{"compound": "bare Mo(110)", "system": "tricarbonyl(trimethylenemethane)ruthenium adsorbed on a full inhibitor layer of butanal (bound by butanal → C4H7O* + ½ H2; 5.9 per nm²), 1.54 nm² cell, gas at 10 Pa", "method": "transition-state theory on optB88-vdW//r²SCAN+rVV10", "remark": "not checked against measurements; with estimated vibrations", "log10(equilibrium coverage) of the molecularly adsorbed species at 250 °C, as a fraction of sites and with reactions neglected": -8.9}
{"compound": "amorphous SiO2 with 4.1 OH per 100 Å² of surface", "system": "(cyclopentadienyl)tris(dimethylamido)hafnium adsorbed on a full inhibitor layer of trimethoxy(propyl)silane (bound by Si(nPr)(OMe)3 + H* → SiC5H13O2* + CH4O; 2.8 per nm²), less one molecule per cell,, 1.45 nm² supercell, gas pressure 10 Pa", "method": "transition-state theory on ωB97M-V//r²SCAN+rVV10", "remark": "not checked against measurements; one patch of a glass that a learned potential made; the adsorbed precursor has a lower state, perhaps behind a barrier; the slab has a lower form; with estimated vibrations", "log10(equilibrium coverage) of the molecularly adsorbed species at 250 °C, as a fraction of sites and with reactions neglected": -6.0}
{"compound": "clean tungsten (110) surface", "system": "trichloro(cyclopentadienyl)hafnium adsorbed on a full inhibitor layer of aniline (bound by aniline → C6H6N* + ½ H2; 2.0 per nm²), 1.48 nm² supercell, gas pressure 10 Pa", "method": "transition-state theory on optB88-vdW//r²SCAN+rVV10", "remark": "not checked against measurements; the adsorbed precursor has a lower state, perhaps behind a barrier; with estimated vibrations", "log10(equilibrium coverage) of the molecularly adsorbed species at 250 °C, as a fraction of sites and with reactions neglected": -7.4}
{"compound": "non-crystalline Al2O3 with 7.2 OH groups per square nanometre and Mo(NMe2)3 grafted onto O by amine elimination between Mo(NMe2)4 and a surface O-H group", "system": "H2 adsorbed, 1.11 nm² supercell, gas pressure 10 Pa", "method": "transition-state theory on optB88-vdW//r²SCAN+rVV10", "remark": "not checked against measurements; a structure isn't fully relaxed; its electronic state is in doubt; one patch of a glass that a learned potential made; the precursor's own reaction is doubtful; the slab has a lower form", "log10(equilibrium coverage) of the molecularly adsorbed species at 250 °C, as a fraction of sites and with reactions neglected": -9.6}
{"compound": "clean ruthenium (0001) surface", "system": "tricarbonyl(1,3-cyclohexadiene)ruthenium adsorbed on a full inhibitor layer of acetylacetone (enol) (bound by Hacac → C5H7O2* + ½ H2; 2.5 per nm²), less one molecule per cell,, 1.57 nm² supercell, gas pressure 10 Pa", "method": "transition-state theory on rev-vdW-DF2//r²SCAN+rVV10", "remark": "not checked against measurements; with estimated vibrations", "log10(equilibrium coverage) of the molecularly adsorbed species at 250 °C, as a fraction of sites and with reactions neglected": 0.0}
{"compound": "Si0.5Ge0.5(100)-(2×1), with one H on each dimer atom", "system": "methylsilane adsorbed, 1.22 nm² cell, gas at 10 Pa", "method": "transition-state theory on optB88-vdW//r²SCAN+rVV10", "remark": "not checked against measurements; one random arrangement of the alloy", "log10(equilibrium coverage) of the molecularly adsorbed species at 250 °C, as a fraction of sites and with reactions neglected": -8.2}
{"compound": "amorphous InGaZnO4 with 6.9 OH per 100 Å² of surface", "system": "tetrakis(dimethylamido)hafnium adsorbed on a full inhibitor layer of aniline (bound by aniline + OH* → C6H6N* + H2O; 4.3 per nm²), less one molecule per cell,, 1.16 nm² supercell, gas pressure 10 Pa", "method": "transition-state theory on r²SCAN+rVV10", "remark": "not checked against measurements; one patch of a glass that a learned potential made; the slab has a lower form; with estimated vibrations", "log10(equilibrium coverage) of the molecularly adsorbed species at 250 °C, as a fraction of sites and with reactions neglected": -7.3}
{"compound": "W native oxide, modeled as a-WO3 with 4.1 OH/nm²", "system": "tricarbonyl(trimethylenemethane)ruthenium adsorbed on a full inhibitor layer of trimethoxy(propyl)silane (bound by Si(nPr)(OMe)3 + H* → SiC5H13O2* + CH4O; 2.0 per nm²), 1.46 nm² supercell, gas pressure 10 Pa", "method": "transition-state theory on rev-vdW-DF2//r²SCAN+rVV10", "remark": "not checked against measurements; one patch of a glass that a learned potential made; with estimated vibrations", "log10(equilibrium coverage) of the molecularly adsorbed species at 250 °C, as a fraction of sites and with reactions neglected": -9.8}
{"compound": "bare TiN(100) surface", "system": "(1-ethyl-1,4-cyclohexadiene)(ethylbenzene)ruthenium adsorbed on a full inhibitor layer of acetylacetone (enol) (bound by Hacac → C5H7O2* + ½ H2; 3.4 per nm²), less one molecule per cell,, 1.78 nm² supercell, gas pressure 10 Pa", "method": "transition-state theory on rev-vdW-DF2//r²SCAN+rVV10", "remark": "not checked against measurements; its electronic state is in doubt; with estimated vibrations", "log10(equilibrium coverage) of the molecularly adsorbed species at 250 °C, as a fraction of sites and with reactions neglected": -10.3}
{"compound": "bare Pt(111)", "system": "HfCl4 adsorbed on a full inhibitor layer of 3-hexyne (bound by hexyne → C6H9* + ½ H2; 3.0 per nm²), less one molecule per cell,, 1.67 nm² cell, gas at 10 Pa", "method": "transition-state theory on optB88-vdW//r²SCAN+rVV10", "remark": "not checked against measurements; with estimated vibrations", "log10(equilibrium coverage) of the molecularly adsorbed species at 250 °C, as a fraction of sites and with reactions neglected": -2.0}
{"compound": "bare Co(0001)", "system": "bis(ethylcyclopentadienyl)ruthenium adsorbed on a full inhibitor layer of acetylacetone (enol) (bound by Hacac → C5H7O2* + ½ H2; 2.7 per nm²), 1.47 nm² cell, gas at 10 Pa", "method": "transition-state theory on optB88-vdW//r²SCAN+rVV10", "remark": "not checked against measurements; with estimated vibrations", "log10(equilibrium coverage) of the molecularly adsorbed species at 250 °C, as a fraction of sites and with reactions neglected": -6.0}
{"compound": "hydroxylated monoclinic ZrO2(-111) facet bearing 4.5 bridging OH groups per square nanometer", "system": "tricarbonyl(trimethylenemethane)ruthenium adsorbed on a full inhibitor layer of acetic acid (bound by AcOH + OH* → C2H3O2* + H2O; 4.5 per nm²), 1.33 nm² supercell, gas pressure 10 Pa", "method": "transition-state theory on rev-vdW-DF2//r²SCAN+rVV10", "remark": "not checked against measurements; with estimated vibrations", "log10(equilibrium coverage) of the molecularly adsorbed species at 250 °C, as a fraction of sites and with reactions neglected": -8.4}
{"compound": "amorphous HfO2 with 6.7 OH per 100 Å² of surface", "system": "bis(cyclopentadienyl)dimethylhafnium adsorbed on a full inhibitor layer of butanethiol (bound by BuSH + OH* → C4H9S* + H2O; 3.3 per nm²), less one molecule per cell,, 1.19 nm² supercell, gas pressure 10 Pa", "method": "transition-state theory on r²SCAN+rVV10", "remark": "not checked against measurements; one patch of a glass that a learned potential made; with estimated vibrations", "log10(equilibrium coverage) of the molecularly adsorbed species at 250 °C, as a fraction of sites and with reactions neglected": -7.0}
{"compound": "Cu2O(100) with 5.6 bridging OH per nm² (a model of copper's native oxide)", "system": "Mo(CO)6 adsorbed, 1.43 nm² cell, gas at 10 Pa", "method": "transition-state theory on r²SCAN+rVV10", "remark": "not checked against measurements", "log10(equilibrium coverage) of the molecularly adsorbed species at 250 °C, as a fraction of sites and with reactions neglected": -8.3}
{"compound": "Si(100)-(2×1), with one OH and one H on each dimer, and every OH on the same side of the row", "system": "bis(ethylcyclopentadienyl)ruthenium adsorbed on a full inhibitor layer of (dimethylamino)trimethylsilane (bound by SiMe3(NMe2) + H* → SiC3H9* + C2H7N; 3.4 per nm²), less one molecule per cell,, 1.18 nm² cell, gas at 10 Pa", "method": "transition-state theory on rev-vdW-DF2//r²SCAN+rVV10", "remark": "not checked against measurements; with estimated vibrations", "log10(equilibrium coverage) of the molecularly adsorbed species at 250 °C, as a fraction of sites and with reactions neglected": -6.7}
{"compound": "bare C54 TiSi2(001) surface", "system": "bis(cyclopentadienyl)ruthenium adsorbed, 1.57 nm² supercell, gas pressure 10 Pa", "method": "transition-state theory on rev-vdW-DF2//r²SCAN+rVV10", "remark": "not checked against measurements; includes a rearrangement of the surface; the adsorbed molecule has a nearly broken bond; the slab has a lower form", "log10(equilibrium coverage) of the molecularly adsorbed species at 250 °C, as a fraction of sites and with reactions neglected": 0.0}
{"compound": "amorphous TiO2 with 4.1 OH per 100 Å² of surface", "system": "tricarbonyl(trimethylenemethane)ruthenium adsorbed on a full inhibitor layer of bis(dimethylamino)dimethylsilane (bound by SiMe2(NMe2)2 + H* → SiC4H12N* + C2H7N; 2.0 per nm²), less one molecule per cell,, 1.46 nm² supercell, gas pressure 10 Pa", "method": "transition-state theory on r²SCAN+rVV10", "remark": "not checked against measurements; one patch of a glass that a learned potential made; with estimated vibrations", "log10(equilibrium coverage) of the molecularly adsorbed species at 250 °C, as a fraction of sites and with reactions neglected": -6.9}
{"compound": "bare Cu(111)", "system": "MoO2Cl2 adsorbed on a full inhibitor layer of pyridine (bound by pyridine → C5H4N* + ½ H2; 4.7 per nm²), 1.48 nm² cell, gas at 10 Pa", "method": "transition-state theory on optB88-vdW//r²SCAN+rVV10", "remark": "not checked against measurements; the adsorbed precursor is ionized, so this holds only at about one per cell; with estimated vibrations", "log10(equilibrium coverage) of the molecularly adsorbed species at 400 °C, as a fraction of sites and with reactions neglected": -4.1}
{"compound": "OH-functionalized 4H-SiC(0001) with one group on each top-layer Si atom", "system": "Mo(CO)6 adsorbed, 0.98 nm² supercell, gas pressure 10 Pa", "method": "transition-state theory on optB88-vdW//r²SCAN+rVV10", "remark": "not checked against measurements; on the hexagonally stacked one of this polytype's two terraces", "log10(equilibrium coverage) of the molecularly adsorbed species at 250 °C, as a fraction of sites and with reactions neglected": -8.8}
{"compound": "amorphous MoO3 with 4.1 OH/nm² (model of the native oxide on Mo)", "system": "(ethylcyclopentadienyl)(pyrrolyl)ruthenium adsorbed, 1.46 nm² supercell, gas pressure 10 Pa", "method": "transition-state theory on HSE06-D3(BJ)//r²SCAN+rVV10", "remark": "not checked against measurements; one patch of a glass that a learned potential made", "log10(equilibrium coverage) of the molecularly adsorbed species at 250 °C, as a fraction of sites and with reactions neglected": -2.1}
{"compound": "amorphous Si3N4 with 4.3 NH2 and 4.3 NH per nm²", "system": "tetrakis(dimethylamido)hafnium adsorbed on a full inhibitor layer of butanoic acid (bound by nPrCOOH + NH2* → C4H7O2* + NH3; 4.3 per nm²), 1.16 nm² cell, gas at 10 Pa", "method": "transition-state theory on rev-vdW-DF2//r²SCAN+rVV10", "remark": "not checked against measurements; one patch of a glass that a learned potential made; the slab has a lower form; with estimated vibrations", "log10(equilibrium coverage) of the molecularly adsorbed species at 250 °C, as a fraction of sites and with reactions neglected": -9.5}